{"compound": "HIrS2", "space_group": "Pmn21", "method": "revPBE0", "photon energy at which the absorption coefficient reaches 10 μm⁻¹ [eV]": 2.732, "refractive index n (λ = 193 nm)": 1.972, "extinction coefficient at 193 nm": 1.505}
{"compound": "rocksalt SnTe", "system": "+0.5% uniaxial strain along [111]", "method": "mBJ", "photon energy at which the absorption coefficient reaches 10 μm⁻¹ [eV]": 0.816, "R at 589 nm [%]": 72.86, "refractive index n (λ = 589 nm)": 3.047, "extinction coefficient at 589 nm": 5.341, "refractive index n (λ = 193 nm)": 1.509, "extinction coefficient at 193 nm": 1.712, "observed": "unstrained SnTe (Fm-3m): refractive index = 6.5 (at 1000 nm, 298 K)"}